Simulation summary

r2SCAN predicts that S substituting for Si at the metastable form of the coincidence interface of tetragonal MoSi2(110) with O-terminated α-quartz SiO2(0001) (Si replaced by a solute atom 0.8 Å from the interface, coverage one solute per 1.59 nm², 9 and 7 surface cells matched, relative rotation 19°, SiO2 strained 4.4% and 4%) (remark: not checked against measurements; an idealized interface, with no sites tried inside the SiO2; the partner has distorted; the clean interface may be only metastable; the host has moments that may be an artifact; the solute relaxes over 1 Å off that site) has a segregation energy from a substitutional site in bulk MoSi2 (negative if bound) of -1.85 eV.
r2SCAN predicts that substitutional Cl on Mo sites at the MoSi2(110)/TaN(0001) interface (tetragonal MoSi2, Ta-terminated WC-type TaN) (solute on the most compressed Mo site, one per 0.71 nm², 4:9 cell match, 0.1° rotation, TaN strain 2.8% and 2.5%) (remark: not checked against measurements; an idealized interface, with no sites tried inside the TaN) has a segregation energy from a substitutional site in bulk MoSi2 (negative if bound) of -0.48 eV.
r2SCAN predicts that P_Mo at the (112)[1-10] symmetric tilt grain boundary in C11b MoSi2 (area per solute atom of 0.82 nm²) (remark: not checked against measurements; the solute relaxes over 1 Å off that site) has a segregation energy from a substitutional site in bulk MoSi2 (negative if bound) (most stable site) of -2.63 eV.
RPBE+D4 gives S substituting for Si at the coincidence interface of tetragonal MoSi2(110) with two sheets of graphene (1 solute per 0.71 nm², 4:13 surface-cell coincidence, twist 13.9°, graphene strain 2.1% and 1.8%) (remark: not checked against measurements; an idealized interface, with no sites tried inside the graphene; the solute relaxes over 1 Å off that site) a segregation energy from a substitutional site in bulk MoSi2 (negative if bound) (most stable site) of -1.49 eV.